According to HISS, substitutional P on the Si site with added H near the Si₄O₅N₂/Si(001) interface (d_int = 7.7 Å (in Si, from interface #1)) (remark: one site in one model; a metastable level in HSE06; its depth differs with its charge; the same calculation in HSE06 missed its lab check) has a (+2/+1) charge transition level above the Si VBM of 0.64 eV and a (+1/0) charge transition level above the Si VBM of 0.31 eV.
At the HISS level, interstitial H near the interface of SiO2 on Si(111) (5.2 Å into the amorphous SiO2 from interface 1, bonded to 1 H at charge +1, bonded to 1 H at charge -1) (remark: one site in one model; its rebonding leaves an atom further out short of a bond; the defect moves or rebonds away from this site; the same calculation in HSE06 missed its lab check) shows a (+1/0) charge transition level above the Si VBM of 0.36 eV and a (0/-1) charge transition level above the Si VBM of 1.27 eV.
At the HISS level, V_Si near the interface of HfO₂-capped SiO₂ on Si(001) (Si side of interface 1 (upper Si(001) face adjoining SiO₂), depth 4.4 Å, site with 4 Si neighbors) (remark: one site in one model; a metastable level in HSE06; the defect moves or rebonds away from this site; a nearby site is lower; a lower state of another sort isn't counted; not converged with the cell's size; the same calculation in HSE06 missed its lab check) shows a (+2/+1) charge transition level above the Si VBM of 0.26 eV.
According to HISS, substitutional N on the Si site with added H near the HfO₂/Si(001) interface (in the silicon, 2.1 Å away from interface 1 with HfO₂, top (001) face) (remark: one site in one model; includes a wider rearrangement of the stack; its depth differs with its charge; the same calculation in HSE06 missed its lab check) has a (+2/0) charge transition level above the Si VBM of 0.41 eV.
At the r²SCAN level, an O vacancy near the interfaces of Hf₀.₅Zr₀.₅O₂ over SiO₂ on Si(001) (1.0 Å into amorphous SiO₂ from interface 4, the lower (001) face of Si against SiO₂, site bonded to 2 Si) (remark: one site in one model; one charge is only metastable; the same calculation in HSE06 missed its lab check) shows a (+1/0) charge transition level above the Si VBM of -1.36 eV.